{"compound": "Sr2NiAu intermetallic", "space_group": "Amm2", "method": "DFT (r2SCAN)", "permittivity at 633 nm (ε1)": -0.99, "permittivity at 633 nm (ε2)": 15}
{"compound": "Pt5CuZn6 intermetallic", "space_group": "P2/m", "method": "DFT (r2SCAN)", "permittivity at 633 nm (ε1)": -6.8, "permittivity at 633 nm (ε2)": 14}
{"compound": "TaVC (tantalum vanadium carbide)", "space_group": "P3m1", "method": "DFT (r2SCAN)", "permittivity at 633 nm (ε1)": 5.0, "permittivity at 633 nm (ε2)": 22}
{"compound": "Ba2Te3 (barium telluride)", "space_group": "I41/amd", "method": "r2SCAN+rVV10", "permittivity at 633 nm (ε1)": 1.9, "permittivity at 633 nm (ε2)": 0.72}